According to optB86b-vdW on r²SCAN geometries, V dissolved in HfN [#225] (chemical-potential range limited by precipitation of the pure elements or by vacancies forming spontaneously, without other compounds as competing phases) (remark: the same calculation in r2SCAN missed its lab check) has an activation energy for Hf-vacancy-mediated diffusion at equilibrium under Hf-rich conditions, referenced to the most stable site of 5.31 eV and an equilibrium activation energy Q for diffusion via Hf vacancies in the N-rich limit, measured from its lowest-energy site of 3.65 eV.

At the optB86b-vdW on r²SCAN geometries level, Ti dissolved in HfB2 [#191] (chemical-potential range limited by precipitation of the pure elements or by vacancies forming spontaneously, without other compounds as competing phases) (remark: the same calculation in r2SCAN missed its lab check; may not be converged with the cell's size; this route is in doubt) shows an activation energy for Hf-vacancy-mediated diffusion at equilibrium under Hf-rich conditions, referenced to the most stable site of 10.94 eV and an equilibrium activation energy Q for diffusion via Hf vacancies in the B-rich limit, measured from its lowest-energy site of 7.82 eV.

According to RPBE on r²SCAN geometries, Mg dissolved in HfC [#225] (chemical-potential range limited by precipitation of the pure elements or by vacancies forming spontaneously, without other compounds as competing phases) (remark: the same calculation in r2SCAN missed its lab check; this route is in doubt) has an activation energy for Hf-vacancy-mediated diffusion at equilibrium under Hf-rich conditions, referenced to the most stable site of 10.64 eV and an equilibrium activation energy Q for diffusion via Hf vacancies in the C-rich limit, measured from its lowest-energy site of 9.52 eV.